Relaxed structures from a DFT study of N on O's site near the interface of amorphous HfO2 on amorphous InGaZn4O7

They can include metastable forms and reference structures, such as a clean host or a free molecule. Learned potentials proposed many of the starting structures, and made any amorphous part.

A periodic cell (Ga22Hf80In22NO313Zn88, charge +1), relaxed in HSE06:
526
Lattice="11 11 0 -11 11 0 0 0 26.5684" pbc="T T T"
O -6.535 8.608 0.128
O 4.388 8.612 0.112
O -0.021 18.141 0.513
O 2.958 6.472 0.635
O -0.036 7.124 0.563
O 2.98 17.472 0.633
In 1.525 2.548 0.838
O -1.279 20.518 0.783
O 6.784 8.947 0.883
O -4.162 8.955 0.919
O -1.269 9.493 0.909
In 1.474 13.5 0.857
Zn -3.619 7.076 1.111
O -9.059 10.033 1.133
Zn 0.169 10.786 1.058
Zn -3.633 18.089 1.077
Zn 0.11 21.835 1.063
O -4.823 5.54 1.312
O -4.813 16.55 1.321
O 1.312 4.491 1.444
Zn -8.079 8.385 1.404
Zn 2.863 8.365 1.416
Zn -5.054 12.809 1.428
Zn 5.904 12.775 1.407
O 1.875 9.965 1.483
In 7.976 10.494 1.544
O 5.165 10.96 1.501
O 1.307 15.464 1.488
In -2.986 10.512 1.616
O -5.721 10.966 1.578
O -0.104 1.588 2.026
Zn 4.431 6.026 1.958
O -0.12 12.581 2.036
Zn 4.433 17.026 1.969
Zn -7.604 11.094 2.078
Zn -0.824 18.899 2.141
Zn -0.819 7.923 2.201
Zn 3.328 11.061 2.171
O -3.161 12.435 2.322
O 7.846 12.415 2.266
O -8.348 12.861 2.448
Zn -5.41 9.113 2.509
Zn 5.546 9.139 2.471
O 2.638 12.867 2.48
O -5.583 14.235 2.6
O 5.413 14.215 2.571
O -2.096 4.111 2.688
Zn -4.075 4.358 2.7
O -2.087 15.124 2.693
Zn -4.069 15.378 2.712
Ga -1.685 2.353 2.764
O -2.553 7.227 2.793
Ga -1.676 13.365 2.785
O -2.549 18.24 2.764
O -6.774 7.824 2.857
O 4.237 7.811 2.855
Zn 1.491 5.182 3.198
Zn 1.491 16.169 3.231
O 7.056 9.946 3.548
O 3.469 5.429 3.609
O -3.931 9.936 3.597
O 3.474 16.427 3.611
O 0.125 17.506 3.647
Zn 1.006 1.848 3.718
O 0.131 6.499 3.668
Zn 1.007 12.849 3.732
In -7.247 14.217 3.734
In 3.758 14.21 3.73
O -0.723 9.165 3.942
O -0.712 20.185 3.863
O -7.046 10.595 3.969
O 3.991 10.58 4.019
In -1.947 5.691 4.129
In -1.941 16.702 4.126
O 1.744 3.531 4.416
Zn 8.219 8.659 4.395
Zn -5.234 11.218 4.368
Zn 5.792 11.214 4.391
O 1.755 14.533 4.447
O -1.029 1.878 4.499
Zn -2.76 8.668 4.457
O -1.017 12.882 4.518
O -3.903 4.874 4.619
Ga 3.65 7.065 4.579
O 2.206 8.346 4.603
O -3.891 15.877 4.634
Ga 3.623 18.056 4.597
O 2.189 19.361 4.558
Zn -0.842 10.942 4.744
Zn 10.14 10.941 4.719
Ga 0.42 7.939 4.788
Ga 0.401 18.958 4.754
O -5.981 13.075 5.037
O 5.033 13.077 5.036
O -9.723 11.308 5.092
O 1.289 11.306 5.107
Ga -8.259 10.037 5.161
Ga 2.747 10.03 5.183
Zn -4.627 14.363 5.497
Zn 6.38 14.365 5.503
O -2.715 7.178 5.682
O -5.938 7.403 5.68
O 5.07 7.395 5.691
O -2.7 18.195 5.652
Zn 1.057 4.68 5.908
O -0.947 4.954 5.861
Zn 1.062 15.684 5.924
O -0.939 15.964 5.863
Zn -1.422 3.058 6.1
Zn -4.473 6.146 6.076
O -2.092 10.416 6.124
O 8.911 10.416 6.109
Zn -1.424 14.066 6.109
Zn -4.464 17.144 6.09
O 2.376 6.075 6.293
O 2.393 17.099 6.265
O -4.987 10.856 6.369
O 6.027 10.853 6.378
O 0.087 7.925 6.586
O 0.086 18.942 6.556
Ga 1.193 1.345 6.652
Ga 1.2 12.349 6.662
O -3.224 13.423 6.743
O 7.783 13.421 6.739
Zn -5.628 8.988 6.75
Zn 5.368 8.986 6.76
Zn -6.318 12.316 6.773
Zn 4.685 12.309 6.768
O 0.48 2.993 6.923
O -7.698 9.505 6.87
O 3.315 9.511 6.893
Ga -3.314 11.511 6.942
Ga 7.699 11.51 6.945
O 0.477 13.994 6.932
O -5.636 15.512 6.896
O 5.372 15.526 6.893
In -1.53 6.56 7.33
In -1.529 17.575 7.319
Zn -0.804 9.563 7.372
O -8.14 12.123 7.401
O 2.867 12.132 7.412
Zn -0.802 20.57 7.365
Zn 3.711 5.297 7.501
Zn 3.716 16.308 7.493
Zn 1.995 18.664 7.546
Zn 1.99 7.642 7.571
O 0.119 0.3 7.717
O 0.128 11.292 7.721
O -3.355 5.525 8.003
O -3.366 16.541 7.982
O -4.654 8.346 8.361
O 6.35 8.349 8.364
In -4.418 14.67 8.43
In 6.59 14.669 8.429
Ga -8.326 10.462 8.467
Ga 2.673 10.458 8.478
O -5.759 13.031 8.51
O 5.256 13.03 8.5
Zn 0.653 3.894 8.725
O -0.32 5.572 8.745
Zn 0.649 14.893 8.728
O -0.318 16.578 8.731
O -1.595 19.393 8.746
O -1.605 8.392 8.753
O 1.471 9.086 8.847
O -3.309 11.264 8.752
O 7.711 11.264 8.752
O 1.468 20.094 8.829
O 2.618 4.151 8.919
O 3.504 6.895 8.861
O 2.618 15.154 8.895
O 3.494 17.9 8.856
Zn -7.672 13.359 9.225
Zn 3.332 13.36 9.207
Ga 0.26 0.926 9.451
Zn -6.361 8.357 9.465
Zn 4.639 8.358 9.479
Ga 0.256 11.922 9.454
In -4.25 6.463 9.615
O -6.802 10.252 9.597
O 4.2 10.255 9.607
Zn -5.255 11.538 9.615
Zn 5.75 11.54 9.616
In -4.254 17.47 9.61
O -0.288 2.595 9.825
In -3.294 9.348 9.801
In 7.715 9.35 9.801
O -8.939 11.775 9.832
O 2.056 11.775 9.835
O -0.298 13.593 9.819
O -5.638 15.909 10.041
O 5.356 15.909 10.03
In -0.068 8.943 10.287
In -0.052 19.945 10.287
O -0.88 10.875 10.389
O 10.134 10.876 10.393
Zn -2.748 12.36 10.434
Zn 8.261 12.363 10.438
O -3.634 14.13 10.404
O 7.373 14.133 10.408
In 3.308 16.514 10.45
In 3.315 5.517 10.466
Ga -0.727 5.926 10.474
Ga -0.719 16.932 10.462
O -2.572 6.124 10.893
O -4.936 7.988 10.858
O 6.079 8.002 10.861
O -2.566 17.127 10.875
O 4.079 13.099 11.038
O 0.508 7.138 11.077
O -4.097 10.986 11.097
O 6.916 10.988 11.09
O -6.926 13.093 11.059
O 0.525 18.134 11.068
Zn -5.433 14.359 11.374
Zn 5.573 14.36 11.361
O -2.079 8.871 11.49
In -7.667 10.985 11.537
In 3.331 10.992 11.535
O -2.056 19.873 11.487
Zn -2.577 4.276 11.647
Zn -2.574 15.277 11.63
O -0.576 4.562 11.726
O -0.577 15.567 11.713
Zn -0.23 2.633 11.782
Zn -0.236 13.637 11.776
O -9.399 9.816 11.938
O 1.593 9.828 11.941
O 3.705 6.957 12.03
O 2.314 4.616 12.1
O 2.3 15.609 12.069
O 3.71 17.914 12.074
Zn 2.046 7.975 12.159
Zn -1.588 10.624 12.239
Zn 9.433 10.624 12.243
Zn 2.055 18.965 12.175
O -1.925 12.609 12.29
O 9.085 12.608 12.296
Zn -8.253 13.675 12.417
Zn 2.751 13.682 12.399
Zn -2.698 18.394 12.54
Zn -2.715 7.397 12.558
Ga -5.831 7.953 12.562
Ga 5.164 7.965 12.563
O -6.298 9.733 12.585
O 4.717 9.755 12.591
Zn -4.647 10.789 12.945
Zn 6.381 10.793 12.94
O 1.017 1.839 12.997
O 1.022 12.848 12.976
Zn 0.56 5.458 13.082
Zn 0.546 16.465 13.079
O -5.863 15.021 13.182
O 5.147 15.021 13.165
O -4.475 7.045 13.443
O 6.539 7.044 13.415
O 3.721 11.958 13.45
O -7.279 11.935 13.473
O -2.826 4.113 13.573
O -2.826 15.109 13.556
Zn 3.485 16.129 13.602
Zn 3.472 5.086 13.668
Zn -9.947 10.873 13.706
Zn 1.028 10.875 13.693
O 1.385 7.136 13.771
O -4.477 12.623 13.79
O 6.548 12.624 13.779
Ga -2.751 13.279 13.849
O 1.385 18.135 13.782
O -1.466 6.679 13.895
O -0.822 9.986 13.884
Ga 8.273 13.283 13.863
O -1.452 17.665 13.882
O -0.795 20.989 13.891
Zn -4.521 5.099 13.993
Zn -4.513 16.101 13.966
Zn -0.264 8.139 14.323
O -3.877 9.61 14.314
O 7.173 9.601 14.287
Zn -0.263 19.132 14.338
O 2.944 3.195 14.418
O 2.957 14.215 14.409
Zn -6.936 10.266 14.626
Zn 4.069 10.276 14.602
O -0.077 15.271 14.642
O -0.075 4.288 14.653
O 4.507 8.209 14.719
Hf -6.204 13.23 14.704
Hf 4.811 13.245 14.666
O -6.504 8.23 14.761
O -8.833 9.738 14.916
O 2.178 9.748 14.897
Hf 1.118 2.701 15.004
Hf 1.137 13.7 14.981
O -1.745 12.523 15.183
O 9.309 12.549 15.19
Hf -1.728 16.266 15.349
Hf -1.734 5.276 15.353
Hf 2.567 7.732 15.41
Hf -2.295 10.343 15.384
Hf 8.744 10.337 15.385
O 3.105 16.767 15.417
Hf 2.563 18.721 15.437
O 3.074 5.768 15.469
Hf 6.51 7.859 15.512
O -3.755 5.914 15.633
Hf -4.535 7.858 15.568
O -10.026 11.878 15.649
O 0.945 11.872 15.601
O -3.738 16.905 15.605
O -6.242 11.694 16.048
O 4.769 11.701 16.009
O 5.112 14.778 16.027
O 0.63 7.97 16.148
O -2.566 8.366 16.131
O -5.92 14.778 16.053
O -2.525 19.352 16.108
O -2.812 3.785 16.248
O -2.82 14.776 16.237
O 0.627 18.95 16.163
O 7.536 11.479 16.546
O -0.776 10.013 16.62
O -3.488 11.455 16.596
O -0.764 21.007 16.649
O 1.824 3.313 16.827
O 1.824 14.308 16.811
Hf -9.702 10.282 16.89
Hf 1.284 10.275 16.857
O -5.653 6.569 17.045
O 5.382 6.57 17.006
O 5.875 9.111 16.995
O -1.189 6.043 17.135
O -5.166 9.091 17.085
Hf 3.386 15.615 17.076
O -1.195 17.028 17.139
Hf 3.367 4.646 17.151
O -8.131 8.766 17.211
O 2.892 8.756 17.188
Hf -2.286 13.075 17.215
Hf 8.724 13.09 17.224
Hf -4.419 4.726 17.387
Hf -0.934 8.055 17.444
Hf -4.418 15.719 17.362
Hf -0.912 19.035 17.471
Hf -5.19 11.054 17.714
Hf 5.842 11.078 17.655
O -0.765 14.505 18.047
O -0.756 3.52 18.073
O 1.914 11.69 18.079
Hf -6.588 7.91 18.242
Hf 4.48 7.93 18.167
O -9.073 11.668 18.162
O -0.857 1.048 18.299
O -0.889 12.031 18.311
O -3.771 13.842 18.331
O 7.222 13.857 18.325
O 2.933 17.19 18.269
O 2.99 6.232 18.374
Hf 0.899 2.303 18.528
Hf 0.886 13.296 18.513
O 4.857 15.249 18.489
O -6.116 15.274 18.502
O 0.315 9.374 18.631
O -3.34 16.81 18.749
O 0.327 20.394 18.657
O -3.326 5.813 18.755
O -2.248 8.647 18.933
O -2.262 19.663 18.919
O -6.387 9.891 19.018
O 4.728 9.876 18.953
O 7.482 11.285 19.004
O -3.557 11.228 19.057
O 2.318 3.8 19.214
Hf -1.45 5.107 19.194
O -5.916 12.473 19.249
O 5.071 12.479 19.205
O 2.29 14.774 19.227
Hf -1.474 16.073 19.182
O 0.309 6.83 19.363
O 0.304 17.871 19.351
Hf 9.357 10.609 19.546
Hf -1.665 10.59 19.572
O -5.364 7.427 19.844
O 5.606 7.419 19.837
Hf 1.856 16.672 20.039
Hf 1.836 5.651 20.119
Hf -6.803 14.229 20.08
Hf 4.157 14.21 20.077
Hf -3.349 7.667 20.296
Hf 7.64 7.669 20.275
Hf -3.821 12.955 20.316
Hf 7.182 12.97 20.302
O -2.381 3.627 20.369
Hf 1.042 8.732 20.361
O -2.365 14.61 20.374
Hf 1.058 19.746 20.375
O 0.59 2.029 20.536
Hf 4.339 10.952 20.546
O 0.609 12.968 20.518
O 2.809 18.585 20.486
O 2.385 10.263 20.57
Hf -6.685 10.955 20.638
O 2.702 7.522 20.73
O -0.069 15.657 20.712
O -0.089 4.665 20.759
O -2.024 6.388 20.936
O -2.045 12.094 20.851
O 8.961 12.106 20.851
O -2.014 17.402 20.907
O -8.633 10.247 20.998
O -0.141 10.301 21.05
O -0.141 21.343 21.02
O -5.101 14.406 21.108
O 5.867 14.389 21.105
O 3.304 12.636 21.173
O -7.689 12.693 21.157
O 3.554 15.996 21.166
O 3.53 4.912 21.255
O -2.661 9.496 21.304
O 8.329 9.507 21.276
O 6.139 11.506 21.422
O -4.879 11.506 21.466
Hf -1.05 2.745 21.584
Hf -1.011 13.695 21.567
Hf -6.321 7.383 21.674
Hf 4.685 7.37 21.688
Hf 1.562 11.675 21.826
O -6.261 9.417 21.937
O 4.705 9.432 21.887
Hf -9.425 11.887 21.94
O -0.033 7.936 22.067
O 6.705 7.978 22.149
O -0.003 19.001 22.064
O -4.283 7.948 22.17
O 1.39 16.968 22.294
O 1.39 5.845 22.367
Hf -0.77 16.836 22.404
Hf -0.794 5.891 22.474
O -5.291 5.869 22.64
O 5.755 5.882 22.646
Hf -4.372 10.008 22.711
Hf 6.57 10.032 22.715
O -3.146 13.515 22.666
O 7.852 13.542 22.665
Hf 9.825 9.898 22.762
O 1.717 3.014 22.948
Hf -1.098 9.833 22.864
O -0.159 12.15 22.934
O -0.2 1.168 22.992
O 1.576 9.711 23.021
O 1.76 14.309 23.005
Hf -4.445 15.065 22.959
Hf 6.514 15.064 22.951
Hf 2.975 15.738 23.126
O -0.699 3.931 23.227
Hf 2.872 4.536 23.163
O -0.702 14.92 23.177
O 3.502 18.252 23.326
O -2.73 5.477 23.421
O 3.59 7.316 23.386
Hf 1.566 7.674 23.442
O -2.72 16.49 23.399
O 1.085 20.778 23.484
O -2.696 10.867 23.564
O 8.261 10.907 23.555
O -6.375 14.479 23.624
O 4.607 14.491 23.63
Hf 1.423 18.633 23.6
O -2.141 8.24 23.786
O -8.41 11.732 23.818
O 2.324 11.994 23.781
O -2.207 19.327 23.803
Hf -3.878 7.063 24.099
Hf -3.889 18.067 24.077
O 5.712 11.591 24.215
O -5.237 11.585 24.269
O -0.017 6.721 24.497
O -4.905 8.884 24.507
O 6.047 8.883 24.49
Hf 0.56 13.467 24.481
O -0.114 17.62 24.486
N 0.083 20.494 24.515
Hf 0.422 2.472 24.557
Hf -3.208 12.501 24.644
Hf 7.699 12.511 24.648
O 2.478 5.644 24.838
O -0.245 9.689 24.775
Hf 4.03 12.889 24.84
O 2.395 16.74 24.846
Zn -1.907 4.171 24.904
Hf -6.865 12.877 24.855
O -3.8 14.577 24.948
O 7.155 14.583 24.947
Zn -1.843 15.151 24.883
Hf 1.821 10.416 25.004
O -1.435 13.104 25.091
O -1.524 2.114 25.17
O -5.386 6.098 25.235
O 5.625 6.132 25.262
O 2.129 8.388 25.272
Hf -8.976 10.465 25.341
O 2.317 19.45 25.262
O 2.383 2.876 25.516
Hf -7.062 7.159 25.463
Hf 3.921 7.151 25.458
O 2.403 13.913 25.616
Hf -1.158 19.107 25.584
Hf -1.137 8.095 25.659
O 3.655 11.019 25.73
O -0.005 15.089 25.748
O -0.039 4.131 25.751
O -2.787 6.969 25.906
O -2.753 17.947 25.885
Hf 5.542 10.178 26.042
O -7.191 11.144 25.98
O 0.785 0.933 26.063
Hf -5.338 10.174 26.093
O 0.827 11.882 26.057
O -3.645 11.385 26.327
O 7.262 11.376 26.3
Zn -5.055 15.416 26.259
Zn 5.898 15.387 26.265
Hf 1.097 5.669 26.38
O -5.858 13.637 26.391
O 5.117 13.579 26.351
Hf 1.088 16.614 26.432
